DFT results

compound & symmetry & case & method & remark & result & experiment \\
\hline
ZnSiAsSb & R3m & - & PBE & - & DOS near E$_{F}$ (about ±0.2 eV) 0.050 states/eV per atom & - \\
ordered Cs$_{0.75}$Rb$_{0.25}$O & C2 & - & RPBE & - & calculated energy gap 1.8 eV & - \\
Ga$_{2}$Al$_{4}$P$_{2}$SbAs$_{3}$ & P1 & - & r2SCAN & - & ρ 3.954 g/cm3; average distance from each atom to its closest neighbor 2.416 angstrom; unit cell dimension a 6.958 angstrom; unit cell dimension b 6.959 angstrom; lattice parameter c 6.962 angstrom; average distance between As and its 4 nearest neighbours 2.464 angstrom & - \\
NaNbO3 & R3c & (11-20) surface, 8.2 Å film & PBE & - & ionisation energy 7.1 eV & - \\
calcite LuBO3 & R-3c & - & PBE & - & unit cell dimension a 4.921 angstrom; lattice parameter c 16.20 angstrom & a = 4.915, c = 16.212 Å (calcite) \\
2H-WSSe & - & freestanding sheet, 3-layer & PBE+D3(BJ) & - & energy of cleavage 0.7 J m⁻² & - \\
ordered Hf$_{0.5}$Zr$_{0.5}$O$_{2}$(010) surface & Pc & 10.1 Å thick layer & LDA & doubtful: it includes the strain energy of another functional's geometry & surface energy per unit area 2.2 J m⁻² & - \\
hexagonal α-Al$_{2}$S$_{3}$ & - & neutral O in an interstitial position (O$_\text{i}$), Al-rich limit, 30-atom supercell & AM05 & doubtful: it includes the strain energy of another functional's geometry & formation energy E$_{f}$ -1.5 eV & - \\